- Li2CdGe (Fm-3m), neutral Cd vacancy, 32-atom cell, from the pure elements: PET-MAD-S 1.6 (machine-learned potential) E_f 0.2 eV
- K2PtCl6-type Rb₂HfCl₆, Sc dopant on a Hf site (Sc_Hf), 1 in every 4 substituted: BLYP (remark: doubtful: it includes the strain energy of another functional's geometry) substitutional energy 1.7 eV